Calculated properties

r²SCAN+rVV10 gives 1,3-dimethylimidazol-2-ylidene adsorbed on TiN(111), with a full layer of O in the places of the next N, and H on one O in three (coverage 1.08 per nm², reacted: C5H9N2 (with H from the surface, unbound)) (remark: an idealized termination) a nonlocal vdW term of the adsorption energy of -0.53 eV.